Simulation summary

ZrGeTe [#129], substitutional selenium impurity at the tellurium site, sublattice concentration 1/8 by PET-OMat-S+D3(BJ) (machine-learned potential) → substitutional energy -0.55 eV
HfNb3C2N2 [#187], substitutional sulfur impurity at the nitrogen site, sublattice concentration 1/8 by MACE-MPA-0 (machine-learned potential) → substitutional energy 1.45 eV
LuAu2In [#225], substitutional silver impurity at the gold site, sublattice concentration 1/16 by DFT-PBE → substitutional energy 0.59 eV
ordered Si0.5Ge0.5 [#1], substitutional aluminum impurity at the silicon site (site 6 of 6), sublattice concentration 1/24 by DFT-PBEsol (remark: doubtful: it includes the strain energy of another functional's geometry) → substitutional energy 0.38 eV
WNbS2Se2 [P3m1], P substituting for Se (next to 3 Nb), 1 in 8 by PBE+D3(BJ) → substitutional energy 1.54 eV
ordered Hf0.5Zr0.5SiO4 [#82], substitutional boron impurity at the silicon site (site 1 of 2), sublattice concentration 1/4 by DFT-PBE → substitutional energy 4.05 eV
CuNbO3 [#167], substitutional zirconium impurity at the niobium site, sublattice concentration 1/8 by DFT-PBEsol → substitutional energy -1.35 eV
CSi3 [R3m], As substituting for C, 1 in 7 by PET-OMAD-S (machine-learned potential) → substitutional energy -0.48 eV